Simulation summary

Sc3S4 in C2/m, dilute solid solution of silicon / r²SCAN (remark: it replaces S) / enthalpy of solution at saturation: 1.32 eV / solute relaxation volume: 7.4 Å³ per solute atom
Sr4PtO6 in R-3c / r²SCAN / closest Pt–O contact distance: 2.07 Å / closest Sr–O contact distance: 2.46 Å
CaGe2P2 in R-3m / r²SCAN+rVV10 / computed band gap of the monolayer: 1.15 eV / computed E_g,dir (monolayer): 1.97 eV
BiInTe2 in R3m, Pb on Bi's site / r²SCAN+rVV10 with HSE06 band edges (remark: The perfect crystal gains by a distortion that a defect or a carrier set off in another calculation, so it is probably unstable at 0 K, and these numbers are for the undistorted form) / (0/1-) thermodynamic transition level above the valence band edge: 0.00 eV / (0/1-) thermodynamic transition level below the conduction band edge: 0.15 eV
2H-CuScO2 in P63/mmc, (10-11) surface, ending in half a plane of Sc over O, from the bulk band edges / r²SCAN / E_vac − E_CBM: 0.85 eV
half-Heusler MnNiSb(100) in F-43m, terminated by half a plane of Ni over MnSb / r²SCAN / vacuum work function: 4.08 eV
In2O(PO4) in P-1, In vacancy, site 2i at 0.07 0.29 0.01 / r²SCAN with HSE06 band edges (remark: further charges may be stable) / number of unpaired electrons per defect of charge +1: 0.00 / number of unpaired electrons per defect of charge 0: 1 / number of unpaired electrons per defect of charge -1: 0.00 / number of unpaired electrons per defect of charge -2: 1 / number of unpaired electrons per defect of charge -3: 0.00
wurtzite ZnO, diffusion of the In_Zn-Va_Zn complex, q = -1 / r²SCAN (remark: this method missed its lab check) / migration energy barrier E_m within the (0 0 1) plane: 1.16 eV
monoclinic ZrO2 in P2_1/c, defect pair of C substituting for O and F substituting for O / PBE0 (remark: the host may rearrange around C_O(+4)) / E_bind (energy released on pairing) for (C_O-F_O)^5+ formed from C_O^4+ + F_O^1+: -0.13 eV
chalcopyrite GaAlAs2, As self-interstitial / HSE06 (remark: further charges may be stable) / (1+/1-) thermodynamic transition level above the valence band edge: 0.91 eV / (1+/1-) thermodynamic transition level below the conduction band edge: 1.17 eV
hexagonal Mn3Ge in P6_3/mmc, dilute solid solution of ruthenium / r²SCAN (remark: it replaces Mn; with a chemical potential of -0.05 eV for the replaced atom) / E_sol relative to the pure solute element: -0.52 eV
PtP2S6 in R3 / r²SCAN+rVV10 / monolayer electron affinity: 4.93 eV / vertical distance between the top and bottom atoms of a layer: 3.14 Å / layer strain upon isolation from the bulk: 0.0 % / stacking period per layer in the parent crystal: 6.43 Å / shortest distance between atoms in adjacent layers: 3.78 Å
Sc5Ge3 in P6_3/mcm, dilute solid solution of iridium / r²SCAN (remark: it replaces Ge) / enthalpy of solution at saturation: 0.45 eV / solute relaxation volume: -1.0 Å³ per solute atom
Sr2GaNbO6(100) in I4/m, terminated by half a plane of O over half a plane of O and Sr2GaNbO2 / r²SCAN / energy of filled surface states above the top of the valence band: 0.49 eV / isotropic surface stress f (tensile positive): 0.3 N/m
TiV2O4(100) in Fd-3m, terminated by V2O4 over Ti, from the bulk band edges / r²SCAN+U / IP: 3.67 eV
Bi3InS6(010) in Cmc2_1, terminated by 2 S over S and 3 Bi, from the bulk band edges / HSE06 / IP: 6.63 eV